{"compound": "2H-AlN", "system": "Sb atom occupying a N lattice site (Sb_N), charge +2, spin 1, about Cs symmetry, nucleus: Sb with 4 Al at 2.44 to 2.56 Å, part of the defect and with the most spin", "method": "r2SCAN on HSE06 geometries", "¹²¹Sb quadrupolar coupling constant CQ [MHz]": 787, "local spin population from Voronoi analysis [electrons]": 0.851}
{"compound": "hexagonal La2O3", "system": "Sb atom occupying a La lattice site (Sb_La), charge +1, spin 1/2, about C3v symmetry, nucleus: Sb with 4 O at 1.99 Å, part of the defect and with the most spin", "method": "DD-PBE0 on HSE06 geometries", "remark": "this charge is never the stable one", "¹²¹Sb quadrupolar coupling constant CQ [MHz]": 121, "local spin population from Voronoi analysis [electrons]": 0.370}